Crystal  Space group  Method  Calculated least direct gap [eV]
CdBiAgSe3  C2/m  HSE06  1.36